Computed values

TASK gives rock salt sodium fluoride (biaxial ε∥ = -0.8%, (001) plane) (remark: doubtful: differences from other cells or methods may come from unequal k-meshes, smearings or other settings) a reciprocal of the direction-averaged inverse hole effective mass of 5.216 mₑ. r2SCAN+rVV10 predicts that monoclinic C7H8S [P21, monoclinic] (at p = 2 GPa) has a reciprocal of the direction-averaged inverse hole effective mass of 6.033 mₑ.